{"compound": "Al2 Cr1 Ge1", "space_group": "I4/mmm", "system": "P = 10 GPa", "method": "CHGNet 0.3.0 (machine-learned potential)", "atomic volume [Å3/atom]": 13}
{"compound": "U1 V2", "space_group": "Fd3̄m", "system": "+4.5% axial strain in the [001] direction", "method": "PBEsol+SOC", "DOS within ~0.2 eV of EF [states/eV per atom]": 1.974, "E_strain [meV/atom]": 15.78, "σ (uniaxial, tension positive) [GPa]": 6.820}
{"compound": "Al1 Cu1 Ni1 Rh1", "space_group": "Pmmm", "method": "revTPSS", "remark": "doubtful: it includes the strain energy of another functional's geometry", "E_form [eV atom⁻¹]": -0.4}
{"compound": "PdFeO2", "space_group": "R-3m", "method": "r2SCAN", "remark": "doubtful: the cell may not be fully relaxed", "DOS within ~0.2 eV of EF [states/eV per atom]": 0.531, "average band velocity magnitude at EF [10⁵ m/s]": 2.969, "spin polarization near EF [%]": 13.70, "maximum site-projected spin moment [Bohr magnetons]": 3.910}
{"compound": "Cl1 F4 Ge2 I1 K2", "space_group": "Pm", "method": "SCAN", "remark": "doubtful", "conduction-band effective mass [m0]": 0.91}
{"compound": "Mg2 Rh4 Si3 Sn1 Y2", "space_group": "C2/m", "system": "46% unlike-species pairs, P1̄ ordering", "method": "vdW-DF2", "remark": "doubtful: it includes the strain energy of another functional's geometry", "E_form [eV atom⁻¹]": -0.6}
{"compound": "Li3 N1", "space_group": "P6/mmm", "experimental value": "refractive index 2.12 (at 589 nm, only one index listed)", "method": "r2SCAN", "average high-frequency dielectric constant": 5.114, "direction-averaged n(0)": 2.261}
{"compound": "S2 Sn1 W1 Y4", "space_group": "P2/m", "method": "PBEsol", "remark": "doubtful: it relaxed to a cell whose proportions differ from the given one's by over 8%", "E_form [eV atom⁻¹]": -0.9}
{"compound": "Co1 Ti6 Zn1", "space_group": "I4/mmm", "method": "HSE03", "magnetic moment [μB/atom]": 0.1}
{"compound": "Ta2Cr", "space_group": "I4/mmm", "method": "r2SCAN", "incompressibility [GPa]": 219}
{"compound": "S8 Ti1 V1 Zr2", "space_group": "P3̄m1", "method": "rev-vdW-DF2", "softest optical mode frequency at q = 0 (negative if unstable) [cm-1]": -142.3}
{"compound": "cubic BaTiO₃", "space_group": "Pm3̄m", "system": "P = 8 GPa", "experimental value": "BaTiO3 (Pm-3m) at ambient pressure: band gap 3.41 eV (thermal gap from high-temperature equilibrium conductivity (above 600 C), conductivity minimum vs PO2)", "method": "PBEsol", "calculated bandgap energy [eV]": 1.8}